DFT results

With DFT-PBEsol, we obtain for Ca$_{2}$Cu$_{2}$In intermetallic (Immm) a lowest optical phonon frequency at Γ (imaginary shown as negative) of 87.64 1/cm. With HSEsol, we obtain for CuAuIn$_{4}$ intermetallic (P4/mmm) a lowest optical phonon frequency at Γ (imaginary shown as negative) of 69.93 1/cm. With DFT-r2SCAN, we obtain for Co$_{2}$NiAl intermetallic (P4/mmm) (-3% [110] uniaxial strain, lateral dimensions fixed) a lowest optical phonon frequency at Γ (imaginary shown as negative) of 189.5 1/cm. Calculations on SrMgZrPt2 (I-4m2) with DFT-r2SCAN yield a lowest optical phonon frequency at Γ (imaginary shown as negative) of 92.91 1/cm. Calculations on titanium vanadium nitride (TiV$_{2}$N) (P4/nmm) with DFT-HSE06 yield a lowest optical phonon frequency at Γ (imaginary shown as negative) of 73.80 1/cm. With DFT-HSE06, we obtain for LaFeGa$_{5}$ intermetallic (P4/mmm) (remark: not the ground state; doubtful) a lowest optical phonon frequency at Γ (imaginary shown as negative) of 52.10 1/cm. With DFT-r2SCAN, we obtain for Rh$_{7}$Ga intermetallic (Fm$\bar{3}$m) (uniaxial [001] strain of +1.6%) a lowest optical phonon frequency at Γ (imaginary shown as negative) of 108.5 1/cm. Calculations on Ta$_{2}$Si$_{3}$C$_{5}$ (P3m1) (-2.25% [0001] uniaxial strain, lateral dimensions fixed) with DFT-r2SCAN yield a lowest optical phonon frequency at Γ (imaginary shown as negative) of 65.06 1/cm. Calculations on LuCu4In (F-43m) (+2.4% biaxial strain in the (001) plane) with PET-MAD-S 1.6 (machine-learned potential) yield a lowest optical phonon frequency at Γ (imaginary shown as negative) of 111.9 1/cm. With MACE-MPA-0 (machine-learned potential), we obtain for magnesium scandium nitride (Mg$_{2}$Sc$_{6}$N) (Fm$\bar{3}$m) a lowest optical phonon frequency at Γ (imaginary shown as negative) of 45.28 1/cm. With DFT-HSE06, we obtain for magnesium carbide (Mg$_{2}$C) (Fm$\bar{3}$m) ((001) in-plane biaxial strain of -1.5%) a lowest optical phonon frequency at Γ (imaginary shown as negative) of 378.8 1/cm. With DFT-r2SCAN, we obtain for Ta$_{2}$Pb intermetallic (I4/mmm) a lowest optical phonon frequency at Γ (imaginary shown as negative) of 120.4 1/cm.